Compound & Case & Functional & Conduction band minimum below the vacuum level [eV] \\
\hline
beta-platinous iodide (100) & I-terminated, with Pt, I and I beneath, from the bulk band edges & HSE06 & 4.07 \\